r2SCAN+SOC run on (101) Ir3 Mg1 Zr2 surface (space group P4/mmm, No. 123), film 12.4 angstroms in thickness finished: D(E) averaged from about 0.2 eV below to about 0.2 eV above E_F = 0.470 states/eV per atom
PBEsol run on (0001) Co3 Ge2 Zn2 surface (space group R-3m, No. 166), film 12.9 angstroms in thickness finished: D(E) averaged from about 0.2 eV below to about 0.2 eV above E_F = 0.624 states/eV per atom
BEEF-vdW run on Si1 V7 (space group I4/mmm, No. 139) finished: D(E) averaged from about 0.2 eV below to about 0.2 eV above E_F = 1.402 states/eV per atom
r2SCAN+D3(BJ) run on (11-20) As1 B1 Nb2 surface (space group P63/mmc, No. 194), film 8.4 angstroms in thickness finished: D(E) averaged from about 0.2 eV below to about 0.2 eV above E_F = 0.513 states/eV per atom
HSE06 run on (10-10) Ag1 Ba2 surface (space group P-3m1, No. 164), film 12.3 angstroms in thickness (remark: doubtful) finished: D(E) averaged from about 0.2 eV below to about 0.2 eV above E_F = 0.801 states/eV per atom
MS-PBEl run on Zr2TiCu (space group P4/mmm), (110) surface, 4.3 Å film finished: D(E) averaged from about 0.2 eV below to about 0.2 eV above E_F = 1.026 states/eV per atom
LDA run on InAl5 (space group P4/mmm), (110) surface, 6.3 Å film (remark: doubtful) finished: D(E) averaged from about 0.2 eV below to about 0.2 eV above E_F = 0.445 states/eV per atom
LDA run on (10-10) Al6 Sc2 Y1 surface (space group P6/mmm, No. 191), film 13.4 angstroms in thickness finished: D(E) averaged from about 0.2 eV below to about 0.2 eV above E_F = 0.563 states/eV per atom
HSE06 run on (110) Ni1 Sc1 surface (space group Pm-3m, No. 221), film 4.4 angstroms in thickness finished: D(E) averaged from about 0.2 eV below to about 0.2 eV above E_F = 0.546 states/eV per atom
PBEsol run on La2Rh2Pd, (100) film, about 9 Å thick (on the ordered crystal's own axes), with Pr for the outermost La finished: D(E) averaged from about 0.2 eV below to about 0.2 eV above E_F = 1.874 states/eV per atom, spin polarisation in the vicinity of the Fermi level = 67.18 %, largest atomic spin magnetic moment = 1.918 μB
HISS run on Al3 Pd1 Sr1, (100)-oriented film, ~13 Å thick, outermost Al replaced by Sn finished: D(E) averaged from about 0.2 eV below to about 0.2 eV above E_F = 0.384 states/eV per atom
PBEsol run on NbGa (space group I41/amd), (101) surface, 10.7 Å film finished: D(E) averaged from about 0.2 eV below to about 0.2 eV above E_F = 0.568 states/eV per atom
mBEEF run on Y2RhPd (space group Fm-3m) finished: D(E) averaged from about 0.2 eV below to about 0.2 eV above E_F = 0.483 states/eV per atom, average Fermi velocity = 7.042 10⁵ m/s
LDA run on (11-20) Ba1 Ca1 Ga1 Ir1 surface (space group R3m, No. 160), film 4.3 angstroms in thickness finished: D(E) averaged from about 0.2 eV below to about 0.2 eV above E_F = 0.677 states/eV per atom
HSE06 run on (100) Co1 Fe1 Ga1 surface (space group I4mm, No. 107), film 5.7 angstroms in thickness finished: D(E) averaged from about 0.2 eV below to about 0.2 eV above E_F = 0.300 states/eV per atom, largest atomic spin magnetic moment = 3.161 μB
LDA run on Ag7 Cu1 (space group Cmmm, No. 65) finished: D(E) averaged from about 0.2 eV below to about 0.2 eV above E_F = 0.246 states/eV per atom
WC run on (11-20) Au1 Ba1 O2 surface (space group R-3m, No. 166), film 10.4 angstroms in thickness finished: D(E) averaged from about 0.2 eV below to about 0.2 eV above E_F = 1.544 states/eV per atom
BEEF-vdW run on NiSb2 (space group Pa-3), (001) surface, 9.3 Å film finished: D(E) averaged from about 0.2 eV below to about 0.2 eV above E_F = 0.399 states/eV per atom
HSE06 run on Mg2Y3In (space group P-3m1), (10-10) surface, 9.1 Å film finished: D(E) averaged from about 0.2 eV below to about 0.2 eV above E_F = 0.902 states/eV per atom
r2SCAN run on (10-10) Ga2 Mn2 Sn1 surface (space group P-3m1, No. 164), film 11.3 angstroms in thickness finished: D(E) averaged from about 0.2 eV below to about 0.2 eV above E_F = 0.439 states/eV per atom, spin polarisation in the vicinity of the Fermi level = -14.77 %, largest atomic spin magnetic moment = 3.982 μB
r2SCAN+rVV10 run on YNiCuSi2 (space group I-4m2), (100) surface, 9.8 Å film finished: D(E) averaged from about 0.2 eV below to about 0.2 eV above E_F = 0.549 states/eV per atom
HSE06 run on (111) B1 Co6 Sn2 surface (space group Fm-3m, No. 225), film 17.2 angstroms in thickness finished: D(E) averaged from about 0.2 eV below to about 0.2 eV above E_F = 0.172 states/eV per atom, spin polarisation in the vicinity of the Fermi level = 12.01 %, largest atomic spin magnetic moment = 1.922 μB
PBEsol run on (010) In2 Sc3 Te6 surface (space group C2/m, No. 12), film 12.3 angstroms in thickness finished: D(E) averaged from about 0.2 eV below to about 0.2 eV above E_F = 0.426 states/eV per atom
HSEsol run on Hf2TaIr (space group P4/mmm), (110) surface, 9.2 Å film finished: D(E) averaged from about 0.2 eV below to about 0.2 eV above E_F = 0.647 states/eV per atom
r2SCAN run on (110) N4 V1 Zr4 surface (space group I4/m, No. 87), film 9.8 angstroms in thickness finished: D(E) averaged from about 0.2 eV below to about 0.2 eV above E_F = 0.404 states/eV per atom
HSE06 run on Au1 Cu8, (101)-oriented film, ~10 Å thick ({311} of the parent cubic lattice), outermost Cu replaced by Pd finished: D(E) averaged from about 0.2 eV below to about 0.2 eV above E_F = 0.254 states/eV per atom
PBEsol run on SiSn (space group I213), (001) surface, 14.3 Å film, hydrogen-capped finished: D(E) averaged from about 0.2 eV below to about 0.2 eV above E_F = 0.178 states/eV per atom, γ (relative to bulk and molecular H2) = 0.189 J/m2
HISS run on Rh3GeBi2 (space group Cmc21), (100) surface, 5.8 Å film finished: D(E) averaged from about 0.2 eV below to about 0.2 eV above E_F = 0.483 states/eV per atom
PBEsol run on In4 Mg1 Sr5, (110)-oriented film, ~9 Å thick, outermost In replaced by Hg (remark: doubtful) finished: D(E) averaged from about 0.2 eV below to about 0.2 eV above E_F = 0.746 states/eV per atom
WC run on Mo4 V1 (space group C2/m, No. 12) finished: D(E) averaged from about 0.2 eV below to about 0.2 eV above E_F = 0.543 states/eV per atom
HSE06 run on MnFe2Ni3 (space group Amm2), (010) surface, 6.9 Å film finished: D(E) averaged from about 0.2 eV below to about 0.2 eV above E_F = 0.208 states/eV per atom, spin polarisation in the vicinity of the Fermi level = 10.94 %, largest atomic spin magnetic moment = 4.161 μB
PBEsol run on Co2 Cu1 Ru3 (space group Amm2, No. 38) finished: D(E) averaged from about 0.2 eV below to about 0.2 eV above E_F = 1.133 states/eV per atom, spin polarisation in the vicinity of the Fermi level = 4.79 %, largest atomic spin magnetic moment = 1.251 μB